r²SCAN predicts that AlAs2In5Sb4 (P3m1, no. 156) (+2% biaxial strain in the (0001) plane, other dimensions held) has a lowest optical phonon frequency at Γ (imaginary shown as negative) of 25.33 1/cm.
Tersoff (force field) gives ordered Ge0.75Si0.25 (P3m1, no. 156) (+1% biaxial strain in the (0001) plane) an atomic volume of 22.3 Å^3/atom.
TM gives ordered LaMg0.5Cd0.5 (P4/mmm, no. 123) an atomic volume of 29.7 Å^3/atom.
mBEEF predicts that InGaP2 (P3m1) has an atomic volume of 23.2 Å^3/atom.
r²SCAN gives Al2O6W (P-31m, no. 162) (at 5 GPa) an atomic volume of 9.1 Å^3/atom.
r²SCAN+rVV10 gives ottemannite tin sesquisulfide (Pnma, no. 62) (-1.5% biaxial strain in the (001) plane) (remark: without LO-TO splitting) an ω_max(Γ) of 326 1/cm.
vdW-DF3-opt2 predicts that CdIrRhTi (I-4m2, no. 119) (on the lattice of TiIrRhIn) has a D(E) averaged from about 0.2 eV below to about 0.2 eV above EF of 0.462 states/eV per atom and an average Fermi velocity of 5.390 10⁵ m/s.
MACE-MPA-0 (machine-learned potential) gives BaO3 (Aea2) (at 5 GPa) (remark: doubtful: it relaxed to a cell whose proportions differ from the given one's by over 8%) an atomic volume of 16.3 Å^3/atom.
r²SCAN predicts that ZrNbNiSi3 (Amm2) has an atomic volume of 15.6 Å^3/atom.
GGA-PBEsol gives BiLiZr (P4/nmm, no. 129) a calculated E_gap of 0.00 eV.
r²SCAN gives Au3C6K2Na (C2/m, no. 12) a formation energy per atom of 0.10 eV/atom.
MACE-MPA-0 (machine-learned potential) predicts that NbNi8 (I4/mmm, no. 139) has a formation energy per atom of -0.13 eV/atom.
LAK predicts that Al5NP3Sb (Cm, no. 8) (remark: doubtful: it includes the strain energy of another functional's geometry) has a formation energy per atom of -0.58 eV/atom.
r²SCAN gives GeO6SiSr2 (P21, no. 4) an εs of 10.2.
PET-MAD-S 1.6 (machine-learned potential) gives CdBe3STe3 (R3m) an atomic volume of 23.2 Å^3/atom.
r²SCAN predicts that BaSr3Zn4O8 (Pm) has an electron band mass of 0.34 mₑ.